First-principles data

At the r²SCAN level, tetragonal BaCIr2 (P4/mmm) shows a theoretical bandgap of 0.00 eV.

According to r2SCAN+rVV10, trigonal silver bismuth sulfide (P-3m1) has a formation enthalpy of -0.27 eV per atom. When AgBiS2 (phase not stated) is measured, the formation enthalpy is -0.3073 eV/atom (298 K, EMF).

At the r2SCAN+D4 level, monoclinic BiO2SSb (P2_1/c) shows a formation enthalpy of -1.08 eV per atom.

According to r²SCAN, YCuSb (P63/mmc) has a ρ of 6.90 g/cm^3, a formation energy with respect to competing phases of 62 meV/atom, an E_coh of 4.39 eV per atom and a DOS at the Fermi level of 0.10 per eV per atom.

At the r²SCAN level, rhombohedral AsCsSc2Te3Zr (R3m) shows a net spin moment of 0.00 μB per atom.

At the r2SCAN+rVV10 level, HfGe7Si4Se24 (P1) shows a bulk elastic modulus of 24 GPa.

According to r2SCAN (on a learned potential's structures, which DFT didn't relax again where its forces were small, with any size correction from that potential's own relaxations), K2NaSbO4 (P2/c) (ion: O, by: vacancy, directions: 1) (remark: here with no correction for the supercell's size) has an O vacancy migration barrier along the lowest-energy path of 0.34 eV.

At the GGA-PBEsol level, calcium metagermanate perovskite (Pnma) shows a bulk elastic modulus of 184 GPa. Measurements on it find a bulk modulus of 198 GPa (perovskite, isotropic aggregate).